First-principles data

[PBEsol ΔSCF on r2SCAN+rVV10 geometries] pristine RuAl (110) facet, surface Ru atom (bonded to H, 6 Al and 4 Ru, and to Si of the adsorbate; 0.1 Å above the adsorbate-free surface's top heavy atom; one of 2 alike) beside reacted SiH3(NEt2) (split into C4H11NSi (on Al and Ru) and 2 × H (on Ru)), adsorbed at an areal density of 1.00/nm² (remark: its lab check passed, but had no case like this; other products may be lower): Ru 3d5/2 BE shift from the substrate signal = 0.24 eV